Simulation summary

We ran SevenNet-l3i5 (machine-learned potential) on Cs2InH5 (P4/mmm, No. 123) and found that its lowest Γ-point phonon frequency excluding acoustic modes (imaginary reported as negative) is -427.7 cm-1.
We ran DFT (r2SCAN) on ordered BaCaHgAs0.5P0.5Bi (Cm, No. 8) and found that its mass per unit volume is 6.800 g/cc, its mean distance to the closest neighbouring atom is 2.979 Å, its lattice parameter a is 18.84 Å, its unit-cell parameter b is 4.546 Å, its unit-cell edge length c is 7.297 Å and its β (conventional cell) is 90.27 deg.
We ran DFT (PBEsol) on MgYNO (Pca21) and found that its Hill-averaged shear modulus G_H is 86.59 GPa, its Hill Young's modulus E_H is 211.6 GPa, its Hill-averaged Poisson ratio is 0.222, its longitudinal sound velocity v_l (polycrystalline) is 7.163 km s⁻¹ and its v_t (polycrystal) is 4.282 km s⁻¹.
When MnPdGa2 (P4/mmm, No. 123) is calculated with MS2 (remark: not the ground state), the net magnetic moment μ is 0.57 μB per atom.
When C7H4BrNS (P2_1, No. 4) is calculated with r2SCAN+D3(BJ)-ATM, the static dielectric constant κ is 3.5.
When Si2H4O2SSe (Pc, No. 7) is calculated with r2SCAN+D3(BJ), the volume per atom is 14.1 A^3/atom.
We ran vdW-DF-cx on Sr2TeCl2 (R-3m, No. 166) and found that its elastic stiffness coefficient c13 is 18.50 GPa, its elastic stiffness coefficient c33 is 31.57 GPa, its elastic stiffness coefficient c44 is 14.49 GPa and its Hill-averaged Poisson ratio is 0.293.
We ran DFT (PBEsol) on Li3NbS3Se (R3m) (remark: doubtful) and found that its hole effective mass (harmonic mean over directions) is 2.024 m_0.
When LaZr2Pb (Cmcm, No. 63) is calculated with DFT (PBEsol), the bulk modulus B_0 is 64 GPa.
We ran optB86b-vdW on Zr3ZnP (Cmcm, No. 63) and found that its calculated E_g is 0.00 eV.
When CsY5S8 (C2/m) (-3.6% biaxial strain in the (001) plane, other dimensions held) is calculated with TASK, the calculated E_g is 3.10 eV.
When FeMnO3 (P2_1/m, No. 11) (at 12 GPa) is calculated with DFT (r2SCAN), the highest spin moment of any atom is 3.743 μ_B.
We ran hybrid DFT (HSE06) on ordered Zr0.75Ti0.25Se2 (Cmmm, No. 65) and found that its calculated E_g (direct) is 0.534 eV.
When C4Cl3CoO4Ge (R3, No. 146) is calculated with rev-vdW-DF2 (remark: doubtful), the hole effective mass (harmonic mean over directions) is 8.264 m_0.
When Ba2Ni3O5 (Cmmm, No. 65) is calculated with PET-OMat-S (machine-learned potential) (remark: doubtful: it relaxed to a cell whose proportions differ from the given one's by over 8%), the lowest Γ-point phonon frequency excluding acoustic modes (imaginary reported as negative) is 27.12 cm-1.
We ran DFT (r2SCAN) on Ag2SiSeTe2 (Cmc21) (+0.8% biaxial strain in the (100) plane) and found that its longest center-to-vertex distance in the Si coordination polyhedron is 2.476 Å and its perpendicular strain ε_⊥ along the (100) normal is -0.951 %.
We ran hybrid DFT (HSE06) on Li2BaCrO4 (I-42m, No. 121) (spins up-down-up-down) and found that its highest spin moment of any atom is 1.865 μ_B and its energy relative to the ferromagnetically initialized state is -0.442 meV per Cr atom.
When In6P2AsSb3 (P3m1, No. 156) is calculated with DFT (r2SCAN), the ΔH_f is -0.25 eV/atom.
We ran SG4 on Ni2AuCuSn4 (P-3m1, No. 164) and found that its volume per atom is 18.3 A^3/atom.
We ran DFT (PBEsol) on Mg3Zn3S4Se2 (P3m1, No. 156) (+1% uniaxial strain along [1-100]) and found that its electron effective mass m* is 0.18 m_0.
When SrLaZn2Si2 (C2/m, No. 12) is calculated with DFT (PBEsol), the volume per atom is 22.3 A^3/atom.
When CaCu2In (R-3m, No. 166) is calculated with DFT (PBEsol), the volume per atom is 20.3 A^3/atom.
When PtCu3 (Pmm2) is calculated with AM05, the density of states N(E) averaged over approximately E_F ± 0.2 eV is 0.351 states/eV per atom.
When PbCd4S3Se2 (I4mm) is calculated with WC, the calculated E_g is 0.00 eV.